First-principles data

* Pd3CoPtNi5 (No. 6): PBEsol net magnetization 0.67 μB/atom
* C17H15NS4 (No. 1): r2SCAN+D3(BJ) (remark: doubtful) conduction-band effective mass 2.94 m_e
* Ba2Ni2Al (No. 71): PBEsol formation energy per atom -0.11 eV atom⁻¹
* Rh7Zn (No. 225): PBEsol formation energy per atom -0.08 eV atom⁻¹